First-principles data

DFT-HSE06 gives phosphorus substituting for oxygen in low quartz (SiO2) (charge +1, spin 1, about C1 symmetry, nucleus: O with 2 Si at 1.59 to 1.62 Å, 3.09 Å from the atom with the most spin) (remark: the ground state is unsure) an isotropic hyperfine interaction with the oxygen-17 nucleus of -3.31 MHz, an A_dip(¹⁷O) (A∥ = A_iso + 2A_dip) of -2.86 MHz, a ¹⁷O quadrupole coupling constant of -5.35 MHz, a ηQ of 0.29, an integrated spin magnetization in the atom's Voronoi volume of 0.037 electrons and a Ns↑ − Ns↓ in the atom's PAW sphere of 0.001 electrons.

CCSD(T)//ωB97X-D3(BJ) predicts that the gas-phase dissociative ionization e⁻ + BMe2Et → BMe2 + C2H5⁺ + 2 e⁻ (remark: not checked against measurements) has a 0 K thermochemical limit for the reaction of 12.35 eV.

DFT-r2SCAN predicts that cobalt substituting for silicon in 4H-SiC (hexagonal Si site, spin moment 1 μB in charge state 0 and 2 μB in charge state -1, metastable in charge state -1) (remark: such values missed their lab check) has an E_rel (q = 0, from the q = -1 geometry) of 0.32 eV, a Huang–Rhys factor for lattice relaxation after the charge-state change -1 → 0, evaluated in charge state 0 of 5.2, an effective vibrational quantum ħΩ at charge 0 along the generalized coordinate Q between charge states 0 and -1 of 52 meV, an E_rel (q = -1, from the q = 0 geometry) of 0.34 eV, a Huang–Rhys factor for lattice relaxation after the charge-state change 0 → -1, evaluated in charge state -1 of 5.3 and an effective vibrational quantum ħΩ at charge -1 along the generalized coordinate Q between charge states 0 and -1 of 56 meV.

DFT-HSE06 gives Pt on In's site in zinc-blende InAs (F-43m) (remark: this method missed its lab check) a highest thermodynamically stable charge state of 1 e and a q_min (lowest stable charge state) of 0.00 e.

transition-state theory on rev-vdW-DF2//r2SCAN+rVV10 predicts that the reaction PH3 → PH2* + H* (with the H going to the surface's N, opening one of the surface's Si-N bonds) on amorphous Si3N4 with 4.3 NH2 and 4.3 NH per nm² (1.16 nm² cell, gas at 10 Pa) (remark: this method missed its lab check on sticking probabilities; an unconfirmed saddle; its edge-sharing tetrahedra may be unusually reactive; one patch of a glass that a learned potential made; the product can fall back, so it assumes a further step that takes 1 s; the saddle may be that of another motion; the slab has a lower form; with estimated vibrations) has a lg(r_net / s⁻¹) per site, competing pathways excluded, T = 150 °C of -13.2, a lg(r_net / s⁻¹) per site, competing pathways excluded, T = 250 °C of -12.9, a lg(r_net / s⁻¹) per site, competing pathways excluded, T = 350 °C of -12.6 and a lg(r_net / s⁻¹) per site, competing pathways excluded, T = 450 °C of -12.4.

DFT-HSE06 gives monoclinic Pt5P2 (#15) (structure optimized with r2SCAN, axes chosen so that a > c > b) a mean Fermi velocity vF of 5.62 ×10⁵ m/s.

DFT-PBEsol gives wz-AlN:Mg,Ta with 16.7% Mg and 8.33% Ta as percentages of all cation sites ((0001) thin film under -2% biaxial strain, one quasirandom Al36Mg8Ta4N48 supercell) (remark: the same calculation in r2SCAN+rVV10 missed its lab check) an ion-clamped dielectric constant perpendicular to c of 4.96 and an extraordinary component of the high-frequency dielectric tensor, E ∥ c of 5.27.

DFT-r2SCAN predicts that an O atom (bonded to 1 In, 1 Ga and 1 Zn; to 1 In, 1 Ga and 2 Zn without the defect; 2.33 Å from the defect) at an O vacancy holding one H (charge +1; as H on metal; the missing O was bonded to 1 In, 2 Ga and 1 Zn; nearest metals Ga at 1.7 Å, In at 2.5 Å, Ga at 2.6 Å, Zn at 2.7 Å and Ga at 3.4 Å) in amorphous InGaZnO4 of low density (5.53 g/cm³) (remark: such values missed their lab check; a learned potential made the glass) has an oxygen-17 quadrupolar coupling C_Q of 6.29 MHz and an asymmetry parameter η of the electric field gradient tensor of 0.44.

rev-vdW-DF2 gives hexafluoroacetylacetone (enol) adsorbed on bare Mo(110) (molecular adsorption, coverage 0.89 nm⁻²) (remark: the same calculation in r2SCAN+rVV10 missed its lab check) a binding energy to the surface (negative if bound) of -3.16 eV.

B3LYP-D4/C-PCM gives the fourth intermediate in the aqueous cleavage of the Si-N bond of Si(NH2)2F-NHSiH3 (a cluster model of silicon nitride) by acid hydrolysis with H3O⁺ (2 further explicit waters, etchant at 1 mol/L, associative path; at this point: adduct) a distance between the central Si and the leaving N of 1.970 Å.

DFT-r2SCAN predicts that an O atom (bonded to 4 In; 3.17 Å from the defect) at an O vacancy holding one H (charge +1; as H on metal; the missing O was bonded to 4 In; nearest metals In at 1.9 Å, In at 2.3 Å, In at 2.3 Å, In at 2.4 Å and In at 3.8 Å) in amorphous In-Ga-Zn oxide (In:Ga:Zn = 5:1:6) (remark: not checked against measurements; a learned potential made the glass; without the cell's charged background, about 0.2 eV higher per unit of positive charge; with the core hole its sign may differ) has an initial-state ΔBE(O 1s) vs. the O mean in the defect-free film of 0.11 eV and an initial-state contribution to the O 1s binding energy shift, referenced to the same atom with no defect present of 0.04 eV.

LAK on r2SCAN geometries predicts that an O atom (bonded to 4 In at 2.16 to 2.30 Å) in In2O3 (amorphous) (defect-free, melt-quenched sample 1) (remark: such values missed their lab check; a learned potential made the glass; the sign means little, as η is near 1) has an oxygen-17 quadrupolar coupling C_Q of 1.38 MHz.